Computed values

Q: What does PBE0@PBE give for the (11-20) surface of Cd2ZnS2Se in P3m1 (4.1 Å film)?
A: The electron affinity is 3.19 eV.

Task: estimate the r²SCAN+rVV10 result for trigonal Ge2 Sb2 Se5 in P-3m1, #164.
Answer: lattice constant a 3.997 Å, c 16.19 Å, mass density 5.811 g/cc, average nearest-neighbor distance 2.791 Å and average layer-to-layer distance 16.19 Å